Compound; Case; Theory; Remark; Computed band-gap energy (at the transition state) [eV]
polar orthorhombic (Pca21) Hf0.5Zr0.5O2 with Gd on 6.25% of the cation sites, Sc on 6.25% of the cation sites and compensating vacancies on 3.12% of the O sites; stress-free, one quasi-random Hf14Zr14Gd2Sc2O62 cell, lowest unconstrained path found for polarization reversal in 32 formula units; HSE06 on r2SCAN+rVV10 geometries; "the polar phase is strongly distorted; 4f levels left out"; 5.3
polar orthorhombic (Pca21) ZrO2 with Ti on 6.25% of the cation sites; (001) film at +3% biaxial strain, one quasi-random Zr30Ti2O64 cell, uniform polarization reversal with the polar and spacer layers swapping roles; HSE06 on r2SCAN+rVV10 geometries; -; 4.8